compound & symmetry & case & theory & remark & result \\
\hline
Zr5Cu2Al & I4/mmm, no. 139 & (100)-oriented surface, 6.4 Å film & DFT-PBEsol & - & calculated band gap Eg 0.0 eV \\
Pt8Pd & I4/mmm, no. 139 & (110)-oriented surface, 17.6 Å film & BEEF-vdW & doubtful: it includes the strain energy of another functional's geometry & surface energy per unit area 1.8 J m⁻² \\
MnNiCu2 & I4/mmm & (100) surface, 5.3 Å film & DFT-PBEsol & - & net magnetization 1.1 μB per atom \\
In2PAs & P4/mmm & Sb substituting for As, 1 in 8 & BEEF-vdW & doubtful: it includes the strain energy of another functional's geometry & substitutional energy 0.4 eV \\
MgNiO3 & R-3, no. 148 & - & PET-OMAD-S (machine-learned potential) & - & bulk modulus B 173 GPa \\
HfPtZn & Cmcm, no. 63 & - & DFT-PBEsol & - & density of states within about 0.2 eV of the Fermi energy 0.414 states/eV per atom; G_Hill 59.68 GPa; aggregate Young's modulus Y (VRH) 160.9 GPa; ν_VRH 0.348; speed of sound (longitudinal, polycrystalline) 4.193 km/s; shear sound speed (polycrystalline) 2.025 km/s \\
Y2ScAg3S6 & P31m, no. 157 & - & DFT-HSE06 & - & calculated band gap Eg 3.0 eV \\
MgGa5 & C2/m, no. 12 & Mg_Ga^{×} defect (site 1 of 3), 36-atom cell, Mg-rich & DFT-PBEsol & - & E_form -0.3 eV \\